First-principles data

- a-HfO2 with a surface OH coverage of 6.7 per nm², reaction Hf(NMe2)4 → HfC8H24N4(H)* (in which the surface's O-H bond parts, with what it took from the surface in brackets; Hf(NMe2)4 = tetrakis(dimethylamido)hafnium) at a full inhibitor layer of p-toluidine (bound by toluidine + OH* → C7H8N* + H2O; 4.2 per nm²), 1.19 nm² cell: r2SCAN+rVV10 (remark: not checked against measurements; a higher saddle may lie on the way; one patch of a glass that a learned potential made) E_TS relative to the separated reactants 2.46 eV, E_a from the adsorbed state 3.13 eV
- bare Ru(0001), reaction [C8H17S]* + Ru(tmm)(CO)3 → [C8H17S]Ru(tmm)(CO)2* + CO (Ru(tmm)(CO)3 = tricarbonyl(trimethylenemethane)ruthenium) at a full inhibitor layer of 1-octanethiol (bound by OctSH → C8H17S* + ½ H2; 5.7 per nm²), less one molecule per cell,, 1.57 nm² cell: rev-vdW-DF2//r2SCAN+rVV10 (remark: not checked against measurements; from a constrained structure, not a true saddle; the reference layer relaxed to a lower form; the top may be a constrained point on the way into the layer) E_TS relative to the separated reactants 1.07 eV
- clean (110) surface of tungsten, reaction Mo(cht)(CO)3 → C10H7MoO3* + H* (by C-H scission; Mo(cht)(CO)3 = tricarbonyl(cycloheptatriene)molybdenum) at a full inhibitor layer of aniline (bound by aniline → C6H6N* + ½ H2; 2.7 per nm²), 1.48 nm² cell: rev-vdW-DF2//r2SCAN+rVV10 (remark: not checked against measurements; from a constrained structure, not a true saddle) E_TS relative to the separated reactants 0.76 eV, E_a from the adsorbed state 1.41 eV, E_TS(inhibited) − E_TS(uninhibited), each at its best site 6.01 eV
- bare TiN(100) slab, reaction C4H10O3P* + H2O → BuPO3H2 + OH* at a full inhibitor layer of butylphosphonic acid (bound by BuPO3H2 → PC4H10O3* + ½ H2; 5.6 per nm²), 1.78 nm² cell: rev-vdW-DF2//r2SCAN+rVV10 (remark: r2SCAN+rVV10 missed its lab check on layers' densities and losses; a higher saddle may lie on the way) E_TS relative to the separated reactants 1.63 eV
- bare Cu(111), reaction Ru(dmpd)2 → C14H21Ru* + H* (by C-H scission; Ru(dmpd)2 = bis(2,4-dimethylpentadienyl)ruthenium) at a full inhibitor layer of butanethiol (bound by BuSH → C4H9S* + ½ H2; 6.1 per nm²), less one molecule per cell,, 1.48 nm² cell: r2SCAN+rVV10 (remark: not checked against measurements; a higher saddle may lie on the way; a surface atom is drawn up, over an unknown barrier; an unconfirmed saddle) E_TS relative to the separated reactants 3.29 eV, E_a from the adsorbed state 3.92 eV, E_TS(inhibited) − E_TS(uninhibited), each at its best site 3.29 eV
- disordered RuO2 layer on Ru(0001), with 3.8 OH per nm² (a model of ruthenium's native oxide), reaction Ru(EtCp)2 → C14H17Ru* + H* (by C-H scission; Ru(EtCp)2 = bis(ethylcyclopentadienyl)ruthenium) at a full inhibitor layer of butanethiol (bound by BuSH + OH* → C4H9S* + H2O; 3.8 per nm²), less one molecule per cell,, 1.57 nm² cell: optB88-vdW//r2SCAN+rVV10 (remark: not checked against measurements; an unconfirmed saddle; its electronic state is in doubt; one patch of a glass that a learned potential made; the reference layer relaxed to a lower form) E_TS relative to the separated reactants 1.05 eV, E_a from the adsorbed state 2.20 eV, E_TS(inhibited) − E_TS(uninhibited), each at its best site 1.58 eV
- a-Al2O3 with a surface OH coverage of 7.2 per nm², reaction [C5H7O2]* + Hf(NMe2)4 → NMe2* + [C5H7O2]Hf(NMe2)3* (Hf(NMe2)4 = tetrakis(dimethylamido)hafnium) at a full inhibitor layer of acetylacetone (enol) (bound by Hacac + OH* → C5H7O2* + H2O; 3.6 per nm²), 1.11 nm² cell: ωB97M-V//r2SCAN+rVV10 (remark: not checked against measurements; from a constrained structure, not a true saddle; one patch of a glass that a learned potential made; the slab has a lower form; the top may be a constrained point on the way into the layer) E_TS relative to the separated reactants 1.29 eV
- methylated amorphous SiO2 with 2.8 Si-CH3/nm² and 1.4 OH/nm² (model of SiOCH), reaction O-[C3H9Si]* + AlH3(NMe3) → O-AlH2(NMe3)* + [C3H9Si]H (AlH3(NMe3) = trihydrido(trimethylamine)aluminium) at a full inhibitor layer of (dimethylamino)trimethylsilane (bound by SiMe3(NMe2) + H* → SiC3H9* + C2H7N; 0.7 per nm²), 1.45 nm² cell: rev-vdW-DF2//r2SCAN+rVV10 (remark: not checked against measurements; an unconfirmed saddle; one patch of a glass that a learned potential made; the slab may have a lower form) E_TS relative to the separated reactants 0.36 eV, E_a from the adsorbed state 0.85 eV